First-principles data

- anhydrite (CaSO4) [Cmcm], -2.4% biaxial strain in the (001) plane, other dimensions held: AM05 mean electron effective mass 0.54 electron masses
- tetragonal HfTiZr2O8 [No. 121], -0.75% [001] uniaxial strain: PBEsol calculated band gap 3.38 eV
- orthorhombic W2CuPt [No. 25]: r²SCAN density of states within about 0.2 eV of the Fermi level 0.482 states/eV per atom, mean Fermi velocity 4.354 10⁵ m/s
- tetragonal KTi2TaO6 [No. 99], external pressure of 10 GPa: r²SCAN (remark: not the ground state) calculated band gap 0.00 eV